Computed values

pristine W(110) surface, reaction Co(C5H5)(CO)* → Co(C5H5)* + CO* (further dissociation; following CoCp(CO)2 → Co(C5H5)(CO)* + CO*; the grafted Co is bonded to four W of the surface), A = 1.13 nm² per surface cell
functional: r2SCAN+rVV10
TS bond length of the Co–C bond that is cleaved: 2.70 angstrom
lower bound on ν_imag at the transition state: 73 1/cm